Simulation summary

compound	space group	functional	bulk modulus K [GPa]
orthorhombic IrAsSe	Pca2₁	r2SCAN+rVV10	173